First-principles data

SiO2(101) (α-cristobalite, 4.9 single silanols/nm²), band of the antisymmetric N-C stretch of CH3 bonded to N (mixed with the rock of CH3 bonded to N; the 2nd highest in wavenumber of 3 such; one mode per cell) at the reacting site after the step Hf-O-H* + SiH(NMe2)3 → Hf-O-SiH(NMe2)2* + HNMe2 (earlier: HfCl4 binds at O-H and loses Cl as HCl, then H2O replaces the grafted group's Cl with OH, releasing HCl (three times)), in-plane cell area of 1.6 nm² by DFT (PBEsol) (remark: the product may have lower forms) => average bond length for the stretching mode 1.469 Å